formula, space group, system, functional, remark, result
(101) face of α-cristobalite (SiO2) bearing 4.9 NH2 groups per square nanometer, -, "reaction NH2* + BuSH → SBu* + NH3 (BuSH = butanethiol), surface cell area 1.63 nm²", ωB97M-V//r²SCAN+rVV10, "not checked against measurements; the gaseous product is hardly bound there; the slab has a lower form; the surface is metastable, as it has a lower form", E(adsorbed products) − E(separated reactants) 0.10 eV
hydrogenated amorphous silicon nitride (SiN:H) with 20% H (modelled as Si44N62H26), -, one HF molecule, transition-state theory on r²SCAN on r²SCAN+rVV10 geometries, "not checked against measurements; the glass is a bond-switching model; may hold only below about 10^-1 Pa; for the intact gas, which may also react with the glass; may be too low, as a cell with no path isn't counted; uncertain by an order of magnitude or more; a real film may be far more permeable; in some cells one of the path's saddles is unconfirmed, so the barrier may be too low", "decadic logarithm of the gas permeability coefficient in mol/(m s Pa), low-concentration limit, 25 °C, median of 3 model cells -21.6"
Al(CH3)Cp adsorbed on Al/Ir-terminated IrAl(110), -, -, r²SCAN+rVV10//rev-vdW-DF2, the same calculation in rev-vdW-DF2 missed its lab check, "energy of formation from Al(s), CH4(g) and H2(g) 3.60 eV"
the reaction N2H4* → NH2NH* + H* on Mo(110) precovered with 8.0 O per nm², -, 1.12 nm² cell, r²SCAN+rVV10//rev-vdW-DF2, not checked against measurements, reaction energy with each species adsorbed separately -0.85 eV
Si-terminated fluorite NiSi2(111) with an ordered adlayer of one H atom per primitive surface cell, -, "terminated with the top layer 0.78 Å above the next ((Ni)) layer, (1×1) surface cell", r2SCAN, the layer's order was imposed, "average Si-H bonding distance, added atoms to substrate atoms 1.49 Å"
gaseous MoMeF3, -, name: trifluoro(methyl)molybdenum, B2GP-PLYP-D3(BJ)//ωB97X-D3(BJ), "the singlet is spin-contaminated, so the true gap is probably about twice this", electronic energy of the singlet state with respect to the triplet state 0.43 eV
"bare, unpassivated (110) NiAl", -, "reacted O2 (split into 2 × O (on Al and Ni)), at a coverage of 1.08/nm²", r²SCAN on r²SCAN+rVV10 geometries, other products may be lower, work function with the adsorbate present 4.96 eV
theta-Al2O3, C2/m, "F dopant on an O site, 0 charge state, spin-1/2, at the O site with 3 Al neighbors at an average distance of 1.79 Å, near-Cs symmetry", HSE06, this charge is never the stable one, spin population summed over all Al atoms 0.61 electrons; spin population summed over all F atoms 0.11 electrons; spin population summed over all O atoms 0.28 electrons